## rhombohedral ZrI₂ [R3m, rhombohedral]
r²SCAN+D3(BJ) results
formation energy: -1.3 eV/atom
measured: ZrI2 (phase not stated): formation enthalpy -62 kcal/mol, or -0.896 eV/atom (298 K)

## monoclinic ordered Al₀.₅Ga₀.₅TaO₄ [Cm, monoclinic]
HSE06 results
formation energy: -2.8 eV/atom

## trigonal Ti₃MoCu₂ [P-3m1, trigonal]
PET-OMat-S (machine-learned potential) results
formation energy: -0.1 eV/atom

## monoclinic In₂BPAs₂ [Pm, monoclinic]
LDA results
remark: doubtful: it includes the strain energy of another functional's geometry
formation energy: 0.1 eV/atom

## hexagonal Y₂InC [P6₃/mmc, hexagonal]
PBEsol results
formation energy: -0.4 eV/atom

## monoclinic SiSe₃ [P2₁/m, monoclinic]
vdW-DF2 results
formation energy: 0.0 eV/atom

## SrPtSn2Ge [I4mm]
PBEsol results
formation energy: -0.7 eV/atom

## orthorhombic Ru₄Co₂MnNi [Amm2, orthorhombic]
N12 results
remark: doubtful: it includes the strain energy of another functional's geometry
formation energy: 0.1 eV/atom